Calculated properties

According to DFT-r2SCAN, LiPtGe (space group #194) has a second-highest principal plasma energy divided by the highest of 1, a solar absorptivity of a planar surface of 26 %, a visible light transmittance of a film 10 nm thick of 36 %, a LSPR quality factor −ε′/ε″ (λ = 633 nm) of 1.50, a reflectance at 633 nm of 80 % and a difference in %R between polarizations (λ = 633 nm) of 1 points.